DFT results

We ran r²SCAN on orthorhombic HfZr3Si4 in No. 25 (remark: doubtful: it includes the strain energy of another functional's geometry) and found that its energy of formation is -0.5 eV per atom. When a sheet of TiMoS4 is calculated with SevenNet-l3i5 (machine-learned potential), the energy of formation is -1.0 eV per atom.